Calculated properties

compound, symmetry, functional, ε′(633 nm), imaginary part of the dielectric function at 633 nm
Pr2Ni7P4, Pmn21, DFT (r2SCAN), 0.39, 16
Mg2Pd3Si, Cmmm, DFT (r2SCAN), -8.4, 5.8
Zr2Rh6B, Fm-3m, DFT (r2SCAN), 11, 22
SrCa2GeO, P4/mmm, DFT (r2SCAN), 8.9, 8.7
TiNbMoRh, P4mm, DFT (r2SCAN), -8.1, 43
Yb2Cd(BO3)2, C2/m, DFT (r2SCAN), 2.6, 1.2
Ca3Mg2Rh, C2/c, DFT (r2SCAN), -6.6, 11
InGa2, Imma, DFT (r2SCAN), -43, 28
Ti3Cu3Ga2, Pmmm, DFT (r2SCAN), -0.18, 18
Nb2Ru5Ge, Pbam, DFT (r2SCAN), 18, 30
Pd4Cu3As, I4/mmm, DFT (r2SCAN), -8.0, 22
TaRhPt2, P4/mmm, DFT (r2SCAN), 27, 34
Ba2PdAl, R3m, r2SCAN+rVV10, -8.4, 8.6
MoNi9Si2, P4/mmm, DFT (r2SCAN), -9.1, 33
VCoNiRh, Pmmm, DFT (r2SCAN), -4.1, 53
Sr3GaAlGe2, Imm2, DFT (r2SCAN), 11, 14